Computed values

Sn4C2AsSe in #187 by vdW-DF3-opt1 => density of electronic states g(E) within roughly 0.2 eV on either side of the Fermi level 0.239 states/eV per atom
HfNi4Li in #216 by r²SCAN+rVV10 => density of electronic states g(E) within roughly 0.2 eV on either side of the Fermi level 0.802 states/eV per atom
HfCrPd6 in #123 by PBEsol+SOC => net magnetization 0.35 μB per atom
ScNiO3 in #161 by HSE06 => theoretical bandgap energy 0.00 eV
Ag3AsSe4 in #215 by r²SCAN => E_f -0.07 eV atom⁻¹
Re5Ag3 in #35, with the lattice vectors of Nb5Ag3 by HSE06 => density of electronic states g(E) within roughly 0.2 eV on either side of the Fermi level 0.776 states/eV per atom
CaPt2Au4 in #139 by PBEsol => average volume per atom 18.1 Å3/atom
Zr2VRh3 in #71 by r²SCAN => average volume per atom 16.7 Å3/atom